MACE-MPA-0 (machine-learned potential) predicts that the v_Zr (q = 0) defect in OZr3 [P6_322, no. 182] (24-atom cell, Zr-rich growth conditions) has a defect formation energy of 2.41 eV.

PET-MAD-S 1.6 (machine-learned potential) gives the O_i (q = 0) defect in silver(II,III) oxide [P2_1/c, no. 14] (28-atom cell, Ag-rich growth conditions) a defect formation energy of 1.43 eV.

DFT-PBEsol predicts that the v_Al (q = 0) defect (site 2 of 2) in Al2Cd3O8Sn [Cm, no. 8] (28 atoms per supercell, pure elements as reference) has a defect formation energy of 11.45 eV.

MACE-MPA-0 (machine-learned potential) gives a neutral Au vacancy in B2 AuZn [Pm-3m] (32-atom cell, Au-rich) a defect formation energy of 0.43 eV.

DFT-r2SCAN gives the v_S (q = 0) defect (next to 1 Mo and 2 Ti) in Mo2ReS8Ti [Pmm2, no. 25] (24 atoms per supercell, pure elements as reference) (remark: doubtful: it includes the strain energy of another functional's geometry) a defect formation energy of 2.11 eV.

PET-OMAD-S (machine-learned potential) predicts that the Ag_Ti (q = 0) defect in AgTi2 [I4/mmm, no. 139] (27-atom cell, Ag-rich growth conditions) has a defect formation energy of 0.56 eV.

PET-OMat-S (machine-learned potential) gives the S_Ge (q = 0) defect (site 3 of 3) in Ge3STe2 [Cm, no. 8] (24 atoms per supercell, pure elements as reference) a defect formation energy of 1.12 eV.

MACE-MPA-0+D3(BJ) (machine-learned potential) predicts that a neutral O interstitial in MgSb2O6 [P42/mnm] (36-atom cell, from the pure elements) has a defect formation energy of 2.23 eV.

DFT-PBEsol gives the v_In (q = 0) defect (next to 4 Sb) in In4PSb3 [Pmm2, no. 25] (32 atoms per supercell, pure elements as reference) (remark: doubtful) a defect formation energy of 1.80 eV.

rev-vdW-DF2 gives the v_Pb (q = 0) defect in α-lead monoxide (32-atom cell, O-rich growth conditions) a defect formation energy of 1.66 eV.

r²SCAN+rVV10 predicts that the Ni_Nb (q = 0) defect in NbNiSi [F-43m, no. 216] (24 atoms per supercell, pure elements as reference) (remark: doubtful: it includes the strain energy of another functional's geometry) has a defect formation energy of 0.07 eV.

r²SCAN+D3(BJ) gives a neutral S vacancy (site 2 of 2) in Al4TeSeS2 [P3m1] (72-atom cell, from the pure elements) a defect formation energy of 4.50 eV.